Calculated properties

rhombohedral scandium nickel germanide ScNi6Ge4(10-11) slab in R-3m | r2SCAN meta-GGA | surface energy γ 1.36 J m⁻²
hexagonal CrAs (chromium arsenide) in P6_3/mmc, (10-11) face | r2SCAN meta-GGA | surface energy γ 1.40 J m⁻²
wolframite-type indium vanadate(111) slab in P2/c | r2SCAN+rVV10 | surface energy γ 1.07 J m⁻²
Ti3Se4 in C2/m, (101) surface | r2SCAN meta-GGA | surface energy γ 0.28 J m⁻²
hexagonal calcium gold germanide Ca2Au6Ge3(20-21) slab in P-62m | r2SCAN meta-GGA | surface energy γ 0.79 J m⁻²
orthorhombic uranium nickel carbide U2NiC3(101) slab in Pnma | r2SCAN meta-GGA | surface energy γ 1.82 J m⁻²
cubic nickel hafnium germanide Ni2HfGe(211) slab in Fm-3m, treated as non-magnetic | r2SCAN meta-GGA | surface energy γ 1.62 J m⁻²
tetragonal UMn4Al8 intermetallic in I4/mmm, (101) face | r2SCAN meta-GGA | surface energy γ 1.65 J m⁻²